Q: What does r2SCAN meta-GGA give for MgZn3Ge4As8 (P1)?
A: The CBM effective mass is 0.06 m₀.

Q: What does DFT (PBEsol) give for MgSiAsP (I212121)?
A: The CBM effective mass is 0.34 m₀.

Q: What does r2SCAN+D3(BJ)-ATM give for BaPBiO6 (P312)?
A: The CBM effective mass is 0.51 m₀.

Task: estimate the r2SCAN meta-GGA result for Li2Bi2O2SSe (P4mm).
Answer: CBM effective mass 0.28 m₀

Q: What does rev-vdW-DF2 give for CaZn2P2 (P-3m1)?
A: The CBM effective mass is 0.31 m₀.

Q: What does DFT-LDA give for NaInS2 (P-3m1)?
A: The CBM effective mass is 0.17 m₀.

Q: What does r2SCAN meta-GGA give for AuAgBr6 (R-3) (remark: doubtful: the gap is so narrow that the bands may be inverted)?
A: The CBM effective mass is 0.44 m₀.

Q: What does DFT (PBEsol) give for LuMoO4F (P-1)?
A: The CBM effective mass is 1.84 m₀.

Task: estimate the r2SCAN+D4 result for Cs2InCl5 (I4mm).
Answer: CBM effective mass 0.66 m₀

Task: estimate the r2SCAN meta-GGA result for SrPbTeO6 (P312).
Answer: CBM effective mass 0.44 m₀

Q: What does r2SCAN meta-GGA give for half-Heusler HfPtPb?
A: The CBM effective mass is 0.73 m₀.

Q: What does rVV10 give for Y2H2Te3Se (Pm)?
A: The CBM effective mass is 0.63 m₀.

Task: estimate the HISS result for CdBe2STe2 (C222).
Answer: CBM effective mass 0.28 m₀

Task: estimate the AM05 result for Pb2Cd2S3Te (R3m).
Answer: CBM effective mass 0.72 m₀

Task: estimate the r2SCAN+D3(BJ)-ATM+SOC result for LaBS3 (C2/m).
Answer: CBM effective mass 0.78 m₀

Task: estimate the r2SCAN meta-GGA result for CsKBr2 (R-3m).
Answer: CBM effective mass 0.39 m₀